Calculated properties

TiIn6 [Fm-3m] (on the lattice of ZrIn6) was studied in rMS-RPBEl (remark: doubtful), where its magnetization M equals 0.06 μB/atom. Within vdW-DF3-opt2, Rb3AgF4 [Immm] is found to have an average volume per atom of 20.5 Å^3/atom.